DFT results

| Crystal | Space group | System | Theory | Remark | Result |
|---|---|---|---|---|---|
| the aqueous cleavage of the Si-N bond of Si(NHSiH3)2(NH2)-NH2 (a cluster model of silicon nitride) by F⁻ | - | 3 further explicit waters, etchant at 1 mol/L, associative path | ωB97M-V/C-PCM//B3LYP-D4 | this method missed its lab check; the change with temperature is unreliable; ωB97M-V's Si-N barriers are far below those from measured etch rates | base-10 logarithm of the per-bond Eyring rate in s⁻¹ at 80 °C and an etchant concentration of 1 mol L⁻¹ 2.6 |
| tantalum nitride (TaN) | No. 187 | WC-type structure, in shear on (0001) along [1-100], other stresses relaxed | DFT-r2SCAN | - | lowest phonon frequency on a small supercell's q-grid at shear strain γ = 14% (zone-center acoustic modes omitted, negative for an unstable mode) 3.23 THz |
| *SiCl2F → *SiClF + *Cl on C54-TiSi2(111) (Si-terminated) | - | - | harmonic transition-state theory on optB88-vdW//rev-vdW-DF2 | the same calculation in rev-vdW-DF2 missed its lab check on barriers; the saddle has no imaginary mode on a rigid slab | log10 of the forward rate coefficient in s⁻¹ at 200 °C 10.1; log10 of the forward rate coefficient in s⁻¹ at 300 °C 10.5; log10 of the forward rate coefficient in s⁻¹ at 400 °C 10.9; log₁₀(k_−1/s⁻¹), reverse step, per site with θ = 1 for each reacting adsorbate, T = 300 °C 11.9 |
| clean Rh(111) | - | C atom (in C2H6N; bonded to 3 H and N; one of 2 alike) of the adsorbed product of the step Hf(NMe2)4 → Hf(NMe2)3* + NMe2*, coverage 1.01 per nm² | RPBE ΔSCF on r2SCAN+rVV10 geometries | its lab check passed, but had no case like this; the product may have lower forms | carbon 1s electron binding energy below the Fermi level after calibration against a single experimental peak 285.13 eV |
| a-InGaZnO (In:Ga:Zn = 4:1:1) | - | In atom (neighbours O at 2.05, 2.07, 2.17, 2.23 and 2.29 Å; nearest metal Zn at 3.08 Å; 2.73 Å from the defect) at interstitial H (charge +1; as a hydroxyl; nearest metals Zn at 2.4 Å, In at 2.5 Å, In at 2.6 Å, In at 2.7 Å and In at 2.7 Å) | HSE06 ΔSCF on r2SCAN geometries | not checked against measurements; a learned potential made the glass; without the cell's charged background, about 0.2 eV higher per unit of positive charge | In 3d binding energy relative to the average for indium in the defect-free film -0.02 eV |
| the reaction AlH3(N(CH3)3)* → AlH3* + N(CH3)3* on Ir(111) precovered with 11.6 F per nm² | - | 1.03 nm² cell | harmonic transition-state theory on r2SCAN+rVV10//rev-vdW-DF2 | the same calculation in rev-vdW-DF2 missed its lab check on clean surfaces' barriers; only an estimate, as no saddle converged; may be too fast, as any rise to the separated fragments isn't counted | log10 of the reactive sticking coefficient at 300 °C, neglecting site blocking by the layer 0.0 |
| isolated Mo⁰–La⁰ atom pair | - | lowest electronic state found, head-on collision, by centre-of-mass energy | scalar-relativistic r2SCAN | not checked against measurements; r2SCAN's free La atom has a configuration that isn't the lowest in CCSD(T) | internuclear separation at closest approach for E = 1 eV 1.838 Å; internuclear separation at closest approach for E = 3 eV 1.769 Å; internuclear separation at closest approach for E = 10 eV 1.633 Å; internuclear separation at closest approach for E = 30 eV 1.451 Å; internuclear separation at closest approach for E = 100 eV 1.207 Å |
| SiO2/Si(111) | - | Si atom (bonded to 3 O at 1.60 to 1.64 Å and 1 Si at 2.38 Å; 1.3 Å from the defect's centre; 2.2 Å into the amorphous SiO2 from the interface) at an O vacancy (charge 0; 2.2 Å into the amorphous SiO2 from the interface) in a stack | PBEsol ΔSCF on HSE06 geometries | atoms' shifts narrowly missed their lab check; one small model of the interface; the frozen core made Si's shifts 12% too large in test molecules | EB(Si 2p, with defect) − EB(Si 2p, same atom without defect) -0.61 eV; contribution of initial-state effects to the silicon 2p XPS shift compared with the same atom without the defect -0.20 eV; final-state (screening) contribution to the Si 2p binding energy shift relative to the same atom in the defect-free structure -0.41 eV |
| amorphous Si4O5N2 | - | one H2 molecule, at one cell's bottleneck, in a ring of 7 Si, 3 N and 4 O atoms, centred 2.22 Å from the nearest atom of the undisturbed glass, closest contact H to O 2.25 Å | r2SCAN+rVV10 | not checked against measurements; a learned potential made the glass | activation energy for permeation, from the gas phase to the top of the easiest path through the glass 0.24 eV; migration barrier from the lowest-energy site to the highest saddle point on the most favorable path through the glass 0.36 eV; ΔZPE (permeation barrier) 0.12 eV |
| a (111) superlattice of perovskite SrTiO3 and SrZrO3 | - | 1 and 3 cation planes in turn, stress-free | r2SCAN+rVV10 | not checked against measurements | formation energy relative to 0.25 perovskite SrTiO3 + 0.75 perovskite SrZrO3 61.3 meV per formula unit |
| unimolecular decomposition of ZnF(OH)(g) to Zn(OH)(g) and F(g) | - | - | B2GP-PLYP-D3(BJ)//ωB97X-D3(BJ) | not checked against measurements | bond strength (BDE, 0 K) 5.22 eV |
| atom of ruthenium bound to the aluminum-terminated (100) face of RuAl already covered with 14.0 oxygen atoms per square nanometer | - | 1.07 nm² cell | r2SCAN+rVV10//rev-vdW-DF2 | the same calculation in rev-vdW-DF2 missed its lab check on clean surfaces; the surface itself rearranges; an adsorbed atom has sunk below the surface; an adsorbed state may be short-lived; the layer has a lower arrangement that the search missed; may include a further rebuilding of the surface | formation energy with solid elemental Ru as reference 1.01 eV; ΔE_ads relative to the clean surface (positive = weaker adsorption) -0.82 eV |
| aluminum nitride (AlN) | No. 186 | ordered alloy with yttrium at a site fraction x = 1/8 on the aluminum sublattice, wurtzite structure, neutral Al7YN8 cell of symmetry P3m1, in shear on (10-10) along [-12-10], other stresses relaxed | RPBE | not checked against measurements; earlier instabilities weren't tested | theoretical strength in shear τth (first local maximum of the Cauchy stress) 12.4 GPa; engineering shear strain γm corresponding to the stress maximum 24.5 %; Δτ_ideal/τ_ideal(pure host) -31.2 % |
| amorphous InGaZnO4 (cooled at 270 K/ps) | - | In atom (neighbours O at 2.12, 2.25, 2.26, 2.28 and 2.30 Å; H at 1.90 Å; nearest metal Ga at 2.99 Å; 1.9 Å from the defect) at interstitial H (charge -1; as H on metal; nearest metals In at 1.9 Å, In at 1.9 Å, Zn at 2.9 Å, Ga at 3.1 Å and Zn at 3.7 Å) | HSE06 on r2SCAN geometries | such values missed their lab check, which had only other elements; a learned potential made the glass; usually not the lowest form at this charge | quadrupole coupling constant C_Q of ¹¹⁵In -251 MHz; EFG asymmetry parameter η 0.66 |
| c-silicon | - | point defect Au(i), charge +1, no free-carrier scattering, 1e20 defects/cm³ | PBEsol (partly with r2SCAN force constants) + T-matrix and Boltzmann transport | the same calculation in r2SCAN missed its lab check on dopants that give free carriers; from a small supercell, whose images affect the defect strongly; rough, as an atom is too loosely held to be harmonic | phonon thermal conductivity at 200 K 56.1 W/(m K); phonon thermal conductivity at 400 K 36.1 W/(m K); phonon thermal conductivity at 600 K 27.1 W/(m K) |
| amorphous In-Ga-Zn oxide (In:Ga:Zn = 3:1:1) | - | In atom (bonded to 6 O at 2.05 to 2.45 Å), defect-free, quenched sample 2 | r2SCAN with semicore states | such values missed their lab check, which had only other elements; a learned potential made the glass | quadrupole coupling constant C_Q of ¹¹⁵In 285 MHz |